DFT results

ordered Ba0.5Sr0.5TiO3 (space group P4mm), biaxial ε∥ = +3%, (001) plane by DFT (PBEsol) (remark: doubtful) -> orientationally averaged effective hole mass (harmonic average) 1.187 m_0
Al2ScInN4 (space group I-4m2) by DFT (PBE) (remark: doubtful) -> orientationally averaged effective hole mass (harmonic average) 0.611 m_0
Li2TaNbO6 (space group R3), -2% biaxial strain in the (0001) plane by GLLB-SC -> orientationally averaged effective hole mass (harmonic average) 2.176 m_0
GeTiO4 (space group P6_3), in the GeSiO4 lattice by SCAN -> orientationally averaged effective hole mass (harmonic average) 2.671 m_0
YHF2 (space group P4/mmm) by DFT (r2SCAN) (remark: doubtful) -> orientationally averaged effective hole mass (harmonic average) 0.810 m_0
ordered Cd0.75Mg0.25Se0.75Te0.25 (space group P3m1), [11-20] axis strained uniaxially by +1% by DFT (PBEsol) -> orientationally averaged effective hole mass (harmonic average) 0.309 m_0, strain energy Es 0.322 meV atom⁻¹, uniaxial tensile stress (negative in compression) 0.390 GPa
OsSbS (space group P2_1/c), uniaxially strained by +4.5% along [100], zero transverse strain by DFT (PBEsol) -> orientationally averaged effective hole mass (harmonic average) 0.594 m_0, uniaxial tensile stress (negative in compression) 11.67 GPa
ordered Ge0.5Si2.5N4 (space group Pm), [010] axis strained uniaxially by -1% by DFT (r2SCAN) -> orientationally averaged effective hole mass (harmonic average) 1.124 m_0, strain energy Es 1.683 meV atom⁻¹, uniaxial tensile stress (negative in compression) -4.971 GPa
CdZn3S2Se2 (space group P3m1) by GLLB-SC -> orientationally averaged effective hole mass (harmonic average) 0.427 m_0
AlB5N3P3 (space group Cm), biaxial ε∥ = -0.8%, (001) plane by PBE+D3(BJ) (remark: doubtful) -> orientationally averaged effective hole mass (harmonic average) 0.425 m_0
Sc3Ga3WO12 (scandium gallium tungsten oxide) (space group R3), in the In3Ga3WO12 lattice by DFT (LDA) -> orientationally averaged effective hole mass (harmonic average) 2.696 m_0
Si2GeO6 (space group C222) by PBE+D3(BJ) (remark: doubtful) -> orientationally averaged effective hole mass (harmonic average) 2.644 m_0